Within r²SCAN+rVV10, the 121Sb Mössbauer spectrum of Ca2YPaSb4 (P2/m) is found to have an average Mössbauer isomer shift (IS) referenced to InSb of 1.12 mm/s.
Within r²SCAN+rVV10, the 121Sb Mössbauer spectrum of SrZnSb2 (I4/mmm) is found to have an average Mössbauer isomer shift (IS) referenced to InSb of -0.25 mm/s.
The Mössbauer signal from 121Sb nuclei in TiSb<sub>2</sub> (C2/m, No. 12) was studied in DFT (r2SCAN), where its average Mössbauer isomer shift (IS) referenced to InSb equals -0.69 mm/s.
The Mössbauer signal from 121Sb nuclei in CaCu<sub>6</sub>Sb<sub>4</sub> (P-6, No. 174) was studied in DFT (r2SCAN), where its average Mössbauer isomer shift (IS) referenced to InSb equals -0.45 mm/s.